Computed values

HSE run on one added water molecule (whole or as two hydroxyls) in amorphous In-Ga oxide (In:Ga = 3:1) (remark: a learned potential made the glass; not checked against measurements, and a related check on crystals missed) finished: standard deviation over sites beside voids of the energy as two hydroxyls less that as the whole molecule = 0.48 eV
harmonic transition-state theory on optB88-vdW//rev-vdW-DF2 run on surface reaction Ti(CH3CH(CH2)CH3)I3(ads) → TiI3(ads) + CH3CH(CH2)CH3(ads) on Al-terminated γ-TiAl(110) (remark: the same calculation in rev-vdW-DF2 missed its lab check on barriers) finished: log10 of the rate constant of the forward reaction in s⁻¹ at 200 °C = 9.1, log10 of the rate constant of the forward reaction in s⁻¹ at 300 °C = 9.8, log10 of the rate constant of the forward reaction in s⁻¹ at 400 °C = 10.2, log10 of the reverse reaction rate per site in s⁻¹ at unit coverages and 300 °C = 8.6
r²SCAN run on one N atom replacing one O atom in amorphous In-Zn oxide (In:Zn atomic ratio 1:5), on O site, pre-defect bond distances to Zn/In/In = 1.94/2.09/2.25 Å (remark: a learned potential made the glass; not checked against measurements, and a related check on crystals missed; one site in one model; may include the glass's own relaxation) finished: transition level ε(−/+) measured from the VBM = 0.85 eV
ωB97M-V//r2SCAN+rVV10 run on NH2/NH-terminated amorphous Si3N4 (4.3 NH2/nm², 4.3 NH/nm²), bis(ethylcyclopentadienyl)ruthenium adsorbed on a full inhibitor layer of acetylacetone (enol) (bound by Hacac + NH2* → C5H7O2* + NH3; 3.4 per nm²), slab cell with a surface area of 1.16 nm² (remark: not checked against measurements; one patch of a glass that a learned potential made; the slab has a lower form) finished: E_ads of the molecule (negative = bound) = -0.89 eV
binary-encounter-Bethe (BEB) theory on Hartree-Fock orbitals with an ωB97M-V threshold run on gaseous c-C5HF7, name: 1,3,3,4,4,5,5-heptafluorocyclopentene (remark: not checked against measurements) finished: Maxwell-averaged electron ionisation rate coefficient ⟨σv⟩ at Te = 2 eV = 4.5e-17 m³/s, Maxwell-averaged electron ionisation rate coefficient ⟨σv⟩ at Te = 3 eV = 5.5e-16 m³/s, Maxwell-averaged electron ionisation rate coefficient ⟨σv⟩ at Te = 5 eV = 5.7e-15 m³/s, Maxwell-averaged electron ionisation rate coefficient ⟨σv⟩ at Te = 10 eV = 4.8e-14 m³/s
r2SCAN with semicore states run on In-Ga-Zn oxide (amorphous, 4:2:3 metal atomic ratio), O atom (bonded to 2 In, 1 Ga and 1 Zn at 1.86 to 2.41 Å), sample 6, generated by quenching, no defect introduced (remark: such values missed their lab check; a learned potential made the glass) finished: ¹⁷O quadrupole coupling C_Q (eQV_zz/h) = 1.63 MHz
HSE06 on r2SCAN+rVV10 geometries run on antipolar Pbca-Hf0.5Zr0.5O2 with 6.25% of the host cations replaced by titanium, coherent with the (111) plane of the polar phase at -3% biaxial strain, in its own most stable orientation, one SQS supercell (Hf15Zr15Ti2O64) (remark: not checked against measurements) finished: theoretical VBM–CBM gap (counting any defect levels) = 4.8 eV
RPBE run on substitutional Cl on the Al site at the Σ7(321)[-111] symmetric tilt grain boundary in CsCl-type NiAl, solute coverage 1.09 atoms/nm² (remark: not checked against measurements) finished: segregation energy at the most favourable site relative to the corresponding bulk NiAl site, negative if bound = -1.42 eV
r2SCAN-D4//ωB97X-D3(BJ) run on gas-phase silyl group transfer between MoO2Br2 and SiH2Cl2 producing MoO2(SiHCl2)Br and HBr (remark: not checked against measurements; a species has a lower, rearranged form) finished: 298 K reaction enthalpy = 129.2 kJ/mol
r²SCAN run on amorphous InGaZnO4 of low density (4.75 g/cm³), In atom (bonded to 6 O; 2.83 Å from the defect) at interstitial H (charge +1; as a hydroxyl; nearest metals Zn at 2.5 Å, In at 2.6 Å, Zn at 2.6 Å, In at 2.8 Å and In at 3.0 Å) (remark: such values missed their lab check, which had only other elements; a learned potential made the glass) finished: ¹¹⁵In NQCC (C_Q) = 131 MHz, asymmetry parameter η of the electric field gradient tensor = 0.47
r2SCAN+rVV10 run on α-quartz SiO2(0001) with a silanol number of 9.7 OH/nm² (all geminal), etch step (*O)Si(OH)3 + H3PO4(g) → *OH + Si(OH)3(OPO(OH)2)(g) (H3PO4 breaking the last Si-O back bond; once the site has reacted with 1 H2O), 1.44 nm² slab model finished: Si-O distance at the transition state (a bond that the reaction forms) = 1.70 Å, O-H distance at the transition state (a bond that the reaction forms) = 1.23 Å, oxygen–hydrogen separation in the transition state for the bond that breaks = 1.20 Å, silicon–oxygen separation in the transition state for the bond that breaks = 1.92 Å, lower limit for the imaginary reaction-coordinate frequency of the activated complex = 493 cm^-1
r2SCAN (VASP) run on full-Heusler Ga2LiRh (remark: not checked against measurements) finished: resistivity–mean free path product, constant-λ approximation = 8.22 ×10⁻¹⁶ Ω m²
HSE run on V_O near the a-Al2O3/a-SiO2 interface, distance to interface 1 = 4.4 Å, in a-Al2O3, Al coordination number 3 (remark: one site in one model) finished: net spin moment of the cell at charge -2 = 0.00 Bohr magnetons, nearest Al–Al spacing across the vacancy for q = -2 = 2.60 Å
LAK + Boltzmann transport with a constant mean free path run on CaNi2Zn3 (P6/mmm), relaxed using the r2SCAN functional (remark: the same calculation in r2SCAN missed its lab check; may not be converged; so anisotropic that a polycrystal's value can lie far from the mean) finished: ordinary Hall coefficient R0 at 295 K in a weak field parallel to a (negative for electron-like carriers) = 2.02 ×10⁻¹⁰ m³/C, low-field ordinary RH (295 K, H ∥ c) = 1.81 ×10⁻¹⁰ m³/C, direction-averaged initial slope dρ_H/dB of the ordinary Hall resistivity at 295 K (negative if electron-like) = 1.95 ×10⁻¹⁰ m³/C
HSE06 on r2SCAN+rVV10 geometries run on polar orthorhombic (Pca21) ZrO2 with Ga on 3.12% of the cation sites and Ta on 3.12% of the cation sites, at zero stress, one Zr30GaTaO64 SQS realization, spatially uniform switching, roles of polar and spacer layers exchanged (remark: not checked against measurements; the band's highest image may be no saddle; may be too low, as this method's own top may lie elsewhere; another path to the same state is lower) finished: ferroelectric switching energy barrier = 24.7 meV per formula unit
transition-state theory on rev-vdW-DF2//r2SCAN+rVV10 run on clean Ru(0001) surface, reaction C2F3O2* → CF3* + CO2 at a full inhibitor layer of CF3COOH (bound by CF3COOH → C2O2F3* + ½ H2; 6.3 per nm²), slab cell with a surface area of 1.57 nm² (remark: r2SCAN+rVV10 missed its lab check on layers' densities and losses; faster ways of decomposing weren't searched; other bonds change too; the loss may only thin the layer; with estimated vibrations) finished: log₁₀ of the net reaction rate per surface site (s⁻¹) at 150 °C, side reactions ignored = -10.3, log₁₀ of the net reaction rate per surface site (s⁻¹) at 250 °C, side reactions ignored = -5.8, log₁₀ of the net reaction rate per surface site (s⁻¹) at 350 °C, side reactions ignored = -2.8, log₁₀ of the net reaction rate per surface site (s⁻¹) at 450 °C, side reactions ignored = -0.6
PBEsol ΔSCF on HSE06 geometries run on Al2O3 layer on the (0001) surface of Al0.25Ga0.75N, Al atom (bonded to 3 N at 1.88 to 1.91 Å; 1.9 Å from the defect's centre; 6.0 Å into the Al0.25Ga0.75N from the interface at the Ga face (0001) of Al0.25Ga0.75N) at an N vacancy (charge 0; spin moment 1 μB; 6.1 Å into the Al0.25Ga0.75N from the interface at the N face (000-1) of Al0.25Ga0.75N) in a stack (remark: atoms' shifts narrowly missed their lab check; one small model of the interface; the glass has partly ordered; the mean of any spin-split line; includes a move of the unpaired electrons, which photoemission may not show; the frozen core made Al's shifts 12% off in test molecules) finished: Al 2p XPS peak shift towards higher binding energy from the mean peak position inside defect-free Al0.25Ga0.75N = 0.15 eV
binary-encounter-Bethe (BEB) theory on Hartree-Fock orbitals with an ωB97M-V threshold run on gaseous SiMe3(iBu), name: isobutyltrimethylsilane (remark: not checked against measurements) finished: total ionisation cross section σ_ion for 10 eV electrons = 0.0306 Å², total ionisation cross section σ_ion for 12 eV electrons = 0.421 Å², total ionisation cross section σ_ion for 15 eV electrons = 2.14 Å², total ionisation cross section σ_ion for 20 eV electrons = 7.40 Å², total ionisation cross section σ_ion for 30 eV electrons = 15.0 Å², total ionisation cross section σ_ion for 50 eV electrons = 21.3 Å²
r2SCAN+rVV10 run on Li interstitial within a freestanding 2H-MoTe2 monolayer (remark: such values missed their lab check) finished: transition level ε(2−/−) measured from the VBM = 1.65 eV, transition level ε(2−/−) measured down from the CBM = -0.48 eV, vacuum-referenced (-1/-2) charge transition level = -3.42 eV
rev-vdW-DF2 run on AlH(CH3)Br adspecies on the Al termination of Al3Ta(110) (remark: this method missed its lab check on binding energies) finished: harmonic Gibbs free energy of adsorption at 10 Pa and 200 °C = -0.69 eV, harmonic Gibbs free energy of adsorption at 10 Pa and 300 °C = -0.42 eV, harmonic Gibbs free energy of adsorption at 10 Pa and 400 °C = -0.15 eV
GGA-PBEsol run on In at the Σ5 (310)[001] symmetric tilt grain boundary in fcc Cu, one solute atom per 0.81 nm² (remark: the same calculation in r2SCAN missed its lab check) finished: energy change on moving the solute from a substitutional site in bulk Cu to the most stable segregation site = -1.07 eV
rev-vdW-DF2 on r2SCAN+rVV10 geometries run on porous carbon-doped oxide (SiCOH) with a methyl-to-silicon ratio of 2:3 (Si27C18O45H54 supercell), reaction Si-O + HCl → Si-Cl + H-O of one molecule with one Si-O bond, single site chosen for a low-energy transition state: bond length 1.63 Å, Si under attack with 3 O and 1 C neighbors, departing O with 2 Si neighbors and a bond angle of 144° (remark: not checked against measurements; the glass is a bond-switching model) finished: energy of the molecular precursor state relative to the gas-phase molecule plus the empty glass = -0.32 eV
LAK on r2SCAN geometries run on In-Ga-Zn oxide (amorphous, 4:1:1 metal atomic ratio), H atom (neighbours Zn at 1.67 Å (which has 3 O), In at 2.14 Å (5 O); nearest O at 2.39 and 2.71 Å) at an O vacancy holding one H (charge 0; as H on metal; the missing O was bonded to 3 In and 1 Zn; nearest metals In at 1.9 Å, Ga at 1.9 Å, In at 2.5 Å, In at 3.0 Å and Zn at 3.0 Å) (remark: not checked against measurements; a learned potential made the glass; the structure isn't a minimum in HSE06; it may ionize in a larger cell; this form is never the stable one in HSE06) finished: A_iso(¹H) = 89 MHz, smallest-magnitude principal value of the ¹H hyperfine tensor = 86.0 MHz, middle eigenvalue of the ¹H hyperfine matrix (ordered by magnitude) = 87.0 MHz, ¹H HFCC (largest-magnitude principal component) = 94.0 MHz
r2SCAN+rVV10 run on fluorinated rutile TiO2(110), with 5.2 terminal F and 5.2 bridging F per nm², band of the Ti-F stretch of F bonded to Ti (mixed with the motion of the slab's own bonds; one mode per cell), A_cell = 1.1 nm² (remark: such values missed their lab check in r2SCAN+rVV10; one of several forms of this termination) finished: harmonic frequency ω = 771 cm^-1
one-shot HSE06 on r2SCAN+rVV10 orbitals and geometries run on free-standing HfO2 slab (parent phase: polar orthorhombic Pca21, orientation: (011), cation layers: 8), bulk P along [001], NH3 surface density of 3 per 37 Å² on each of the two faces (remark: not checked against measurements; includes the effect of the field from its faces' net charge) finished: surface excess energy per unit area relative to the parent crystal and gaseous NH3 at 0 K, averaged over both sides = 0.587 J/m^2, formation energy relative to monoclinic P21/c bulk and gas-phase NH3 at 0 K = 242.0 meV per cation
r2SCAN+rVV10 run on otherwise clean Si(001)-2×1, with its top layer of Ge, reaction SiH3* → SiH2* + H* (decomposition of an adsorbed fragment; the group's H moves to a surface Ge atom that is three or more bonds from its site, and its Si atom bonds to a surface Ge atom that is two bonds from its site) at the two atoms of one dimer (Ge-SiH3 and Ge-H), 2.36 nm² cell (remark: not checked against measurements; a state with two lone dangling bonds may have a lower, spin-polarized form) finished: reaction energy = 0.08 eV
r2SCAN-D4//ωB97X-D3(BJ) run on the gas-phase dissociative ionization e⁻ + GeH2(OMe)2 → GeH(OMe)2 + H⁺ + 2 e⁻ (remark: not checked against measurements) finished: thermodynamic threshold energy at 0 K = 16.94 eV
HSE06 at r2SCAN's lattice run on 4H-carborundum (P6_3mc), pair made of B incorporated on the Si sublattice and F incorporated on the C sublattice, 4H polytype, charge 0, Cs symmetry, local vibrational mode: the 2nd highest of 2, mainly a stretch of Si-F, in a phonon gap (remark: its lab check passed, but had no case like this) finished: harmonic frequency ω = 718 cm^-1
r2SCAN+rVV10 run on t-ZrO2 (space group P42/nmc) co-doped with 6.25% Ga and 6.25% Sc on cation sites plus 3.12% compensating V_O per O site, stress-free, Zr28Ga2Sc2O62 SQS supercell, one configuration finished: volume per cation site = 32.99 Å^3
RPBE ΔSCF on r2SCAN+rVV10 geometries run on clean W(110) surface, C atom (bonded to 3 F and C; C-F 1.34 to 1.35 Å, C-C 1.51 Å) of intact adsorbed hexafluoroacetylacetone (enol), adsorption density 0.88 nm⁻² (remark: not checked against measurements) finished: core-level C 1s binding-energy shift (relative to C bonded to 3 F and C in gaseous Hhfac, 1.32, 1.34, 1.35 and 1.54 Å from its heavy neighbours, after adding the adsorbate-free surface's work function) = -2.47 eV
r2SCAN+rVV10 run on one H2O molecule on free-standing graphene with a ten-atom hole (two fused rings) whose 8 rim atoms each carry one H, at the transition state for passing through finished: perpendicular distance d of the centre of mass from the sheet's central plane = 0.83 Å, lateral distance of the center of mass from the defect center = 0.23 Å, angle between the line from the molecule's O to the mean of its H and the normal that points away from the sheet = 74 degrees, Bader charge of the molecule = 0.01 e, shortest distance from the molecule's H to the sheet's H = 1.90 Å, minimum distance between O of the molecule and H of the sheet = 2.39 Å
B2GP-PLYP-D3(BJ)//ωB97X-D3(BJ) run on electron-impact ion-pair formation from gas-phase ScH2(NH2) giving rearranged ScH(NH2)⁺ and H⁻ (remark: not checked against measurements; a ground state's spin is unsure) finished: thermodynamic threshold energy at 0 K = 8.92 eV